First-principles data

compound  space group  functional  result
TmB2C2  P4/mbm  r²SCAN  imaginary part of the interband dielectric function at 3 eV 4.3; imaginary part of the interband dielectric function at 5 eV 4.7
LaRh2GaSn  P4/nmm  r²SCAN  free-carrier plasma energy without interband screening 3.64 eV; minimum unscreened plasma energy over polarizations 2.74 eV; lowest volume plasmon energy E_p 13.15 eV; percentage of solar radiation absorbed by an opaque slab 43 %; visible light transmission (VLT) through a 10 nm film 24 %; hyperbolic bandwidth 0.00 eV
La₄Mn₅Si₄O₂₂  C2/m, No. 12  HSE06  calculated band-gap energy 2.3 eV
MgB₇ (magnesium boride)  Imma, No. 74  r2SCAN shifted to the HSE06 gap  calculated absorption onset energy minus bandgap 0.60 eV; energy at which direct absorption first reaches 10 per micrometre 2.96 eV; α_direct at λ = 589 nm 0.00 per μm; ideal solar cell efficiency η (thickness L = 0.5 μm, direct absorption) 6.9 %
CaMnO₃ (calcium manganese oxide)  I4/mmm, No. 139  r2SCAN+U  net magnetic moment μ 0.0 μ_B/atom
Gd₆NiTe₂ (gadolinium nickel telluride)  P-62m, No. 189  r2SCAN+rVV10  5d orbital population per Gd atom (occupied states) 2.3; centre of gravity of the occupied Gd 5d states with respect to the Fermi energy -1.90 eV; 4f orbital population per Gd atom (occupied states) 7.0; centre of gravity of the occupied Gd 4f states with respect to the Fermi energy -5.67 eV; 3d orbital population per Ni atom (occupied states) 8.8; centre of gravity of the occupied Ni 3d states with respect to the Fermi energy -1.94 eV
WFeB₃ (tungsten iron boride)  Cmcm, No. 63  r²SCAN  density of states at the Fermi energy 0.34 per eV per atom
KNaZrS₃ (potassium sodium zirconium sulfide)  C2/c, No. 15  r2SCAN+rVV10  formation energy relative to the convex hull 57 meV/atom; cohesive energy of the solid 4.55 eV atom⁻¹; mass per unit volume 2.66 g/cm³
La₄NiIr₃ intermetallic  Pmm2, No. 25  r²SCAN  elastic tensor component C11 121 GPa; elastic tensor component C12 70.6 GPa; elastic tensor component C13 58.1 GPa; elastic tensor component C22 106 GPa; elastic tensor component C23 71.0 GPa; elastic tensor component C33 97.1 GPa
CaSb₃O(PO₄)₃  P2₁/m, No. 11  r²SCAN  shortest P–O distance 1.52 Å; shortest Sb–O distance 1.95 Å; shortest Ca–O distance 2.23 Å
Magnéli phase V₇O₁₃  -  HSE06  average electron effective mass 3.10 m_0
KAu₂AsS₄  I222, No. 23  r2SCAN+rVV10  E_form -0.4 eV atom⁻¹